Calculated properties

Calculations on NiP4O12 (#15) with r2SCAN+U yield a dNN(P–O) of 1.47 angstrom and a dNN(Ni–O) of 1.89 angstrom.